Relaxed structures from a DFT study of interstitial Zn at the Ga core of the 30° Shockley partial in GaSb (F-43m)

They can include metastable forms and reference structures, such as a clean host or a free molecule. Learned potentials proposed many of the starting structures, and made any amorphous part.

The defect in the dipole's cell (Ga288Sb288Zn), relaxed in r2SCAN:
577
Lattice="23.1983 -21.2788 1.0439 21.9976 21.2788 -0.9209 0 0 17.3492" pbc="T T T"
Sb 13.517 10.183 -0.389
Ga 31.074 11.064 -0.314
Sb 18.606 6.638 -0.198
Sb 26.129 6.622 -0.165
Ga 21.117 7.511 -0.163
Ga 28.624 7.502 -0.223
Sb 21.088 10.166 -0.177
Sb 28.592 10.154 -0.228
Ga 23.594 11.046 -0.172
Ga 16.044 11.056 -0.249
Sb 16.071 13.721 -0.219
Ga 26.095 14.587 -0.165
Sb 23.708 3.083 -0.078
Ga 18.673 3.984 -0.126
Ga 26.201 3.97 -0.106
Sb 23.595 13.702 -0.134
Ga 18.596 14.593 -0.144
Sb 26.123 17.243 -0.086
Sb 18.663 17.25 -0.054
Ga 21.184 18.152 -0.027
Sb 14.02 -0.482 0.149
Ga 23.827 0.43 0.051
Ga 16.462 0.45 0.058
Ga 14.038 -3.145 0.304
Ga 29.061 -3.099 0.265
Sb 31.691 -7.501 0.432
Sb 34.226 -3.881 0.438
Ga 11.61 -6.829 0.5
Ga 34.211 -6.567 0.535
Sb 11.629 -4.216 0.508
Sb 9.079 -7.583 0.64
Ga 6.61 -3.129 0.771
Ga 36.769 -3.047 0.921
Sb 6.654 -0.452 0.932
Ga 4.219 0.482 1.044
Sb 44.607 -0.461 1.182
Ga 42.134 0.444 1.247
Sb 4.568 3.123 1.303
Sb 36.934 -0.399 1.421
Ga 7.123 3.99 1.373
Sb 7.181 6.652 1.477
Ga 37.319 4.042 1.619
Sb 37.35 6.683 1.655
Ga 9.717 7.503 1.69
Sb 12.361 3.046 1.831
Sb 34.838 3.181 1.803
Ga 32.357 7.569 1.802
Sb 32.34 10.206 1.828
Ga 12.257 11.101 1.753
Ga 14.867 3.978 1.948
Sb 14.812 6.637 1.862
Sb 29.885 6.632 1.936
Sb 17.312 10.177 1.933
Ga 27.341 11.036 1.95
Sb 10.37 -0.675 2.003
Ga 29.944 3.976 2.008
Sb 22.374 6.624 2.015
Ga 17.33 7.518 1.955
Ga 24.875 7.504 2.005
Sb 24.843 10.157 1.993
Ga 19.829 11.052 1.989
Sb 19.844 13.709 2.028
Sb 27.333 13.687 1.984
Ga 22.354 14.595 2.046
Sb 32.542 -0.436 2.126
Sb 19.942 3.091 2.066
Sb 27.46 3.087 2.067
Ga 22.444 3.971 2.077
Sb 22.406 17.252 2.134
Ga 24.912 18.151 2.111
Sb 25.125 -0.457 2.213
Ga 20.095 0.442 2.241
Ga 27.615 0.434 2.174
Ga 22.767 -17.267 2.347
Sb 17.609 -0.45 2.288
Ga 12.737 0.438 2.261
Sb 20.264 -18.17 2.382
Sb 22.833 -14.612 2.427
Ga 25.343 -13.725 2.439
Ga 22.828 -6.643 2.439
Sb 22.768 -3.989 2.369
Ga 17.754 -3.104 2.394
Ga 25.27 -3.108 2.374
Ga 17.844 -13.716 2.492
Sb 17.851 -11.064 2.518
Sb 25.368 -11.067 2.471
Ga 20.349 -10.18 2.471
Ga 27.883 -10.187 2.518
Sb 20.327 -7.527 2.455
Sb 27.877 -7.528 2.492
Ga 15.314 -6.663 2.535
Sb 15.273 -4.009 2.481
Sb 30.352 -3.979 2.477
Ga 32.862 -3.055 2.534
Ga 30.393 -6.639 2.575
Ga 10.338 -3.264 2.614
Sb 32.942 -11.095 2.684
Ga 12.85 -10.223 2.66
Sb 12.835 -7.581 2.693
Sb 35.479 -7.498 2.74
Ga 7.826 -6.713 2.825
Ga 34.827 0.691 2.769
Sb 7.843 -4.07 2.885
Ga 38.012 -6.644 2.981
Ga 8.114 0.453 2.992
Sb 38.066 -3.979 3.069
Ga 40.621 -3.125 3.168
Sb 3.06 -0.459 3.217
Ga 0.59 0.455 3.283
Sb 40.91 -0.474 3.404
Ga 38.439 0.386 3.525
Sb 8.433 3.069 3.528
Sb 38.539 3.079 3.735
Ga 36.11 7.552 3.845
Ga 10.999 3.886 3.922
Sb 10.996 6.577 3.892
Sb 13.518 10.182 3.95
Ga 33.629 4.151 3.975
Sb 33.591 6.763 3.973
Ga 13.516 7.503 4.004
Ga 31.09 11.06 4.019
Sb 18.599 6.631 4.141
Ga 28.633 7.515 4.11
Sb 28.597 10.166 4.108
Ga 16.041 11.064 4.089
Sb 16.063 13.73 4.12
Sb 16.151 3.091 4.16
Sb 31.208 3.087 4.16
Ga 18.666 3.975 4.215
Ga 26.202 3.969 4.23
Sb 26.139 6.624 4.17
Ga 21.111 7.508 4.175
Sb 21.088 10.165 4.16
Ga 23.595 11.048 4.166
Sb 23.605 13.706 4.202
Ga 18.588 14.596 4.2
Ga 26.109 14.594 4.171
Sb 26.16 17.253 4.248
Ga 31.285 0.406 4.306
Sb 23.711 3.086 4.256
Sb 18.646 17.253 4.295
Ga 21.165 18.151 4.318
Sb 21.388 -0.452 4.396
Sb 28.81 -0.456 4.391
Ga 16.293 0.446 4.426
Ga 23.872 0.435 4.372
Sb 24.001 -18.16 4.509
Ga 26.522 -17.26 4.524
Ga 21.508 -3.104 4.528
Sb 13.792 -0.477 4.543
Ga 19.02 -17.274 4.57
Sb 19.082 -14.616 4.642
Sb 26.596 -14.604 4.612
Ga 21.582 -13.726 4.605
Sb 21.598 -11.068 4.637
Ga 24.104 -10.184 4.636
Sb 24.087 -7.529 4.617
Ga 26.598 -6.651 4.645
Ga 19.075 -6.647 4.625
Sb 19.017 -3.994 4.56
Sb 26.542 -3.997 4.567
Ga 14.011 -3.126 4.644
Ga 29.048 -3.101 4.608
Ga 29.12 -13.724 4.679
Sb 29.157 -11.059 4.701
Ga 16.604 -10.186 4.698
Sb 16.582 -7.536 4.688
Sb 14.119 -11.093 4.793
Ga 31.683 -10.177 4.825
Sb 31.698 -7.499 4.769
Ga 11.548 -6.653 4.846
Sb 34.247 -3.876 4.771
Ga 34.22 -6.562 4.869
Sb 11.524 -3.982 4.86
Sb 9.072 -7.572 4.977
Ga 6.67 -3.142 5.103
Ga 36.818 -3.073 5.248
Sb 6.921 -0.476 5.21
Ga 4.421 0.454 5.336
Ga 34.887 0.698 5.267
Sb 44.532 -0.461 5.552
Ga 42.059 0.448 5.631
Sb 4.596 3.112 5.63
Sb 37.19 -0.458 5.709
Ga 7.138 3.982 5.692
Sb 7.192 6.647 5.802
Ga 37.347 4.055 5.92
Sb 37.364 6.694 5.991
Ga 9.724 7.502 6.021
Sb 34.87 3.214 6.084
Ga 12.257 11.102 6.089
Sb 12.322 3.027 6.187
Sb 14.799 6.621 6.205
Ga 32.351 7.575 6.171
Sb 32.338 10.211 6.179
Ga 14.847 3.954 6.293
Ga 29.938 3.981 6.308
Sb 22.377 6.624 6.349
Sb 29.879 6.636 6.273
Ga 17.321 7.509 6.293
Ga 24.878 7.502 6.337
Sb 17.309 10.17 6.267
Sb 24.842 10.155 6.329
Ga 19.828 11.046 6.325
Ga 27.34 11.032 6.289
Sb 27.327 13.682 6.328
Sb 32.723 -0.386 6.43
Sb 19.947 3.091 6.401
Sb 27.454 3.087 6.406
Ga 22.447 3.971 6.414
Sb 19.847 13.704 6.361
Ga 22.358 14.594 6.379
Ga 24.922 18.157 6.436
Ga 20.12 0.442 6.537
Ga 27.567 0.434 6.546
Sb 22.415 17.252 6.461
Sb 17.642 -0.456 6.558
Sb 25.09 -0.459 6.574
Sb 20.251 -18.165 6.724
Ga 22.758 -17.264 6.689
Sb 22.764 -3.991 6.712
Ga 17.756 -3.108 6.718
Ga 25.265 -3.11 6.714
Sb 22.828 -14.609 6.768
Ga 17.855 -13.707 6.825
Ga 25.338 -13.716 6.779
Sb 25.369 -11.059 6.809
Ga 20.351 -10.177 6.812
Sb 20.325 -7.524 6.799
Sb 27.885 -7.518 6.829
Ga 22.826 -6.644 6.781
Sb 15.276 -4.013 6.8
Sb 30.373 -3.958 6.809
Ga 12.57 0.422 6.762
Sb 17.854 -11.058 6.859
Ga 27.886 -10.178 6.858
Ga 15.32 -6.667 6.859
Ga 30.404 -6.623 6.908
Ga 32.888 -3.02 6.857
Sb 32.944 -11.097 7.02
Ga 12.849 -10.227 6.96
Sb 12.839 -7.586 6.957
Sb 35.475 -7.498 7.081
Ga 10.309 -3.26 7.139
Ga 7.819 -6.724 7.17
Ga 38.007 -6.65 7.332
Sb 7.819 -4.084 7.26
Sb 38.052 -3.987 7.434
Ga 40.597 -3.116 7.517
Sb 3.115 -0.452 7.481
Ga 7.943 0.48 7.498
Ga 0.64 0.456 7.566
Sb 10.293 -0.668 7.752
Sb 40.799 -0.455 7.79
Ga 38.317 0.468 7.943
Sb 8.395 3.092 7.885
Sb 38.518 3.131 8.081
Sb 10.985 6.584 8.234
Ga 36.107 7.564 8.179
Ga 10.978 3.897 8.272
Ga 33.636 4.032 8.293
Sb 33.617 6.682 8.301
Ga 13.51 7.505 8.342
Sb 13.517 10.183 8.286
Sb 28.592 10.154 8.446
Ga 16.044 11.055 8.426
Ga 31.075 11.064 8.358
Sb 16.17 3.088 8.496
Sb 31.177 3.117 8.485
Ga 18.672 3.984 8.548
Sb 18.606 6.638 8.476
Sb 26.129 6.622 8.509
Ga 21.117 7.511 8.511
Ga 28.624 7.502 8.451
Sb 21.088 10.165 8.497
Ga 23.594 11.046 8.503
Sb 16.072 13.719 8.456
Sb 23.595 13.702 8.541
Ga 18.596 14.595 8.531
Ga 26.095 14.587 8.51
Ga 31.374 0.469 8.559
Sb 23.707 3.083 8.596
Ga 26.2 3.969 8.569
Sb 26.124 17.243 8.589
Sb 18.662 17.252 8.62
Ga 21.185 18.153 8.648
Sb 21.335 -0.452 8.745
Sb 28.887 -0.447 8.692
Ga 16.462 0.45 8.732
Ga 23.824 0.43 8.724
Sb 24.012 -18.161 8.838
Ga 26.532 -17.262 8.85
Sb 14.02 -0.482 8.823
Ga 19.02 -17.269 8.915
Sb 26.6 -14.606 8.94
Ga 21.581 -13.724 8.946
Sb 19.002 -3.99 8.9
Sb 26.55 -3.988 8.901
Ga 21.495 -3.103 8.867
Ga 29.06 -3.095 8.938
Sb 19.08 -14.612 8.983
Ga 29.127 -13.734 9.009
Sb 21.602 -11.067 8.975
Sb 29.158 -11.067 9.036
Ga 16.593 -10.186 9.037
Ga 24.108 -10.181 8.975
Sb 16.566 -7.534 9.03
Sb 24.095 -7.525 8.954
Ga 19.06 -6.644 8.965
Ga 26.605 -6.644 8.981
Ga 14.038 -3.145 8.978
Sb 14.095 -11.066 9.131
Sb 31.692 -7.502 9.107
Sb 34.229 -3.879 9.109
Ga 31.681 -10.18 9.161
Ga 11.611 -6.829 9.174
Ga 34.211 -6.564 9.209
Sb 11.629 -4.216 9.182
Sb 9.079 -7.582 9.313
Ga 6.611 -3.129 9.446
Ga 36.779 -3.046 9.598
Sb 6.657 -0.452 9.608
Ga 4.222 0.482 9.72
Sb 44.604 -0.459 9.859
Ga 42.128 0.444 9.925
Sb 4.569 3.123 9.979
Ga 7.124 3.99 10.048
Sb 36.967 -0.403 10.069
Sb 7.18 6.652 10.152
Ga 37.32 4.05 10.286
Sb 37.354 6.689 10.328
Ga 9.717 7.502 10.366
Ga 12.257 11.099 10.428
Sb 12.361 3.045 10.505
Sb 34.827 3.236 10.485
Sb 14.812 6.637 10.536
Ga 32.356 7.57 10.473
Sb 32.339 10.208 10.501
Ga 14.867 3.977 10.623
Sb 29.885 6.634 10.61
Ga 17.331 7.517 10.63
Sb 17.313 10.176 10.608
Ga 27.342 11.036 10.624
Sb 10.371 -0.675 10.678
Sb 19.942 3.091 10.741
Sb 27.461 3.087 10.741
Ga 29.947 3.978 10.678
Sb 22.374 6.624 10.689
Ga 24.876 7.503 10.679
Sb 24.843 10.157 10.668
Ga 19.829 11.051 10.663
Sb 19.844 13.709 10.702
Sb 27.333 13.687 10.658
Ga 22.354 14.594 10.721
Sb 32.512 -0.434 10.796
Ga 27.607 0.434 10.846
Ga 22.444 3.97 10.752
Sb 22.406 17.251 10.809
Ga 24.912 18.151 10.786
Sb 25.118 -0.457 10.887
Ga 12.738 0.438 10.936
Ga 20.096 0.443 10.916
Ga 22.767 -17.267 11.023
Sb 22.767 -3.989 11.044
Ga 25.269 -3.107 11.049
Sb 17.609 -0.45 10.962
Sb 20.264 -18.169 11.056
Sb 22.833 -14.611 11.103
Ga 25.343 -13.725 11.114
Sb 25.368 -11.067 11.146
Ga 20.35 -10.179 11.146
Sb 20.327 -7.526 11.129
Ga 22.828 -6.643 11.113
Ga 17.754 -3.104 11.069
Ga 17.847 -13.71 11.166
Sb 17.852 -11.061 11.193
Ga 27.883 -10.186 11.193
Sb 27.876 -7.527 11.166
Ga 15.314 -6.663 11.21
Ga 30.392 -6.637 11.248
Sb 15.273 -4.008 11.156
Sb 30.351 -3.977 11.15
Ga 32.861 -3.05 11.201
Ga 34.822 0.706 11.222
Ga 12.849 -10.222 11.334
Ga 10.339 -3.264 11.289
Sb 32.942 -11.096 11.359
Sb 12.835 -7.58 11.367
Sb 35.478 -7.5 11.415
Ga 7.826 -6.713 11.499
Sb 7.844 -4.071 11.56
Ga 38.012 -6.653 11.658
Sb 38.066 -3.991 11.746
Ga 8.116 0.453 11.668
Ga 40.616 -3.128 11.841
Sb 3.061 -0.46 11.892
Ga 0.591 0.455 11.958
Sb 40.885 -0.473 12.077
Ga 38.414 0.391 12.194
Sb 8.434 3.069 12.203
Sb 38.533 3.083 12.405
Ga 36.11 7.556 12.517
Ga 11 3.885 12.597
Sb 10.996 6.576 12.567
Sb 33.588 6.775 12.65
Sb 13.518 10.181 12.624
Ga 33.63 4.165 12.66
Ga 13.516 7.502 12.679
Ga 31.091 11.06 12.693
Sb 16.152 3.091 12.835
Sb 31.211 3.088 12.829
Sb 18.599 6.63 12.816
Sb 26.139 6.624 12.845
Ga 21.111 7.508 12.85
Ga 28.633 7.516 12.784
Sb 21.088 10.164 12.834
Sb 28.598 10.167 12.783
Ga 23.596 11.048 12.84
Ga 16.041 11.061 12.765
Sb 16.062 13.727 12.797
Ga 26.11 14.593 12.845
Sb 23.712 3.086 12.931
Ga 18.666 3.974 12.89
Ga 26.203 3.97 12.904
Sb 23.606 13.706 12.876
Ga 18.588 14.593 12.873
Sb 26.16 17.253 12.923
Ga 23.872 0.435 13.048
Ga 31.28 0.406 12.986
Sb 18.644 17.25 12.967
Ga 21.163 18.15 12.991
Sb 21.389 -0.452 13.072
Sb 28.803 -0.454 13.064
Ga 16.294 0.446 13.102
Sb 24.001 -18.161 13.184
Ga 19.019 -17.275 13.244
Ga 26.522 -17.26 13.2
Sb 19.017 -3.994 13.235
Sb 26.541 -3.996 13.241
Ga 21.508 -3.104 13.203
Sb 13.793 -0.476 13.218
Sb 19.08 -14.617 13.317
Sb 26.595 -14.604 13.287
Ga 21.581 -13.726 13.28
Sb 21.598 -11.069 13.312
Ga 24.104 -10.184 13.311
Sb 24.087 -7.529 13.292
Ga 26.597 -6.65 13.32
Ga 19.075 -6.647 13.3
Ga 14.011 -3.126 13.319
Ga 29.047 -3.097 13.281
Ga 29.119 -13.723 13.354
Sb 29.156 -11.059 13.376
Ga 16.604 -10.185 13.374
Sb 16.582 -7.535 13.364
Sb 31.697 -7.499 13.443
Sb 34.243 -3.877 13.443
Sb 14.119 -11.09 13.468
Ga 31.682 -10.177 13.5
Ga 11.548 -6.653 13.521
Ga 34.217 -6.563 13.543
Sb 11.525 -3.982 13.535
Sb 9.072 -7.572 13.651
Ga 34.89 0.706 13.717
Ga 6.671 -3.143 13.777
Ga 36.812 -3.078 13.919
Sb 6.921 -0.477 13.884
Ga 4.422 0.453 14.011
Sb 44.524 -0.461 14.222
Ga 42.05 0.447 14.298
Sb 4.597 3.111 14.305
Sb 37.155 -0.457 14.386
Ga 7.139 3.982 14.366
Sb 7.192 6.647 14.476
Ga 37.341 4.049 14.593
Sb 37.357 6.688 14.664
Ga 9.724 7.502 14.696
Sb 34.87 3.176 14.765
Ga 32.348 7.581 14.847
Ga 12.257 11.101 14.764
Sb 12.322 3.027 14.862
Sb 14.799 6.62 14.879
Sb 29.879 6.637 14.948
Sb 17.309 10.169 14.943
Sb 32.338 10.215 14.855
Ga 14.848 3.954 14.968
Ga 29.938 3.981 14.975
Sb 22.377 6.624 15.024
Ga 17.321 7.508 14.968
Ga 24.878 7.502 15.012
Sb 24.842 10.155 15.004
Ga 19.828 11.046 15
Ga 27.34 11.031 14.964
Sb 19.847 13.703 15.035
Sb 27.327 13.681 15.003
Sb 32.773 -0.365 15.103
Sb 19.948 3.092 15.077
Sb 27.455 3.087 15.08
Ga 22.448 3.971 15.088
Ga 22.358 14.593 15.053
Sb 22.415 17.251 15.135
Ga 24.921 18.157 15.109
Sb 17.643 -0.455 15.234
Ga 20.122 0.442 15.213
Ga 27.569 0.433 15.222
Sb 25.092 -0.46 15.25
Sb 20.249 -18.167 15.397
Ga 22.756 -17.265 15.364
Sb 22.827 -14.609 15.442
Sb 22.765 -3.991 15.387
Ga 17.756 -3.108 15.393
Ga 25.265 -3.111 15.389
Ga 12.57 0.422 15.437
Ga 17.85 -13.713 15.5
Ga 25.337 -13.716 15.454
Sb 17.852 -11.062 15.534
Sb 25.37 -11.058 15.483
Ga 20.35 -10.18 15.487
Ga 27.887 -10.175 15.533
Sb 20.325 -7.526 15.473
Sb 27.888 -7.514 15.503
Ga 15.321 -6.666 15.534
Ga 22.825 -6.645 15.455
Sb 15.277 -4.013 15.475
Sb 30.379 -3.947 15.481
Ga 32.899 -3.013 15.535
Ga 12.85 -10.226 15.635
Sb 12.839 -7.586 15.632
Ga 30.408 -6.615 15.582
Sb 32.944 -11.097 15.694
Sb 35.474 -7.498 15.754
Ga 7.82 -6.725 15.845
Ga 10.309 -3.26 15.814
Sb 7.819 -4.085 15.935
Ga 38.005 -6.648 16.006
Sb 38.051 -3.983 16.107
Ga 40.6 -3.121 16.191
Sb 3.112 -0.452 16.153
Ga 0.636 0.455 16.236
Ga 7.942 0.48 16.172
Sb 10.293 -0.668 16.426
Sb 40.8 -0.461 16.461
Ga 38.314 0.467 16.635
Sb 8.395 3.092 16.559
Sb 38.506 3.129 16.76
Zn 34.973 0.808 16.856
Ga 10.978 3.897 16.946
Sb 10.985 6.584 16.909
Ga 36.11 7.565 16.854
Ga 33.626 4.036 16.978
Sb 33.618 6.69 16.975
Ga 13.51 7.505 17.017
Ga 31.385 0.473 17.236
Sb 16.17 3.088 17.171
Sb 31.171 3.117 17.159
Sb 21.338 -0.452 17.421
Sb 28.895 -0.451 17.368
Sb 24.011 -18.162 17.511
Ga 26.532 -17.263 17.524
Ga 21.496 -3.103 17.542
Ga 19.015 -17.277 17.59
Sb 26.6 -14.606 17.614
Ga 21.577 -13.727 17.62
Sb 21.6 -11.07 17.65
Ga 24.106 -10.183 17.649
Sb 24.094 -7.527 17.629
Ga 19.061 -6.644 17.64
Sb 19.003 -3.989 17.575
Sb 26.551 -3.99 17.576
Sb 19.075 -14.618 17.657
Ga 29.126 -13.734 17.683
Sb 29.158 -11.067 17.711
Ga 16.594 -10.186 17.712
Sb 16.567 -7.534 17.704
Ga 26.605 -6.646 17.655
Sb 14.097 -11.065 17.806
Ga 31.681 -10.179 17.835
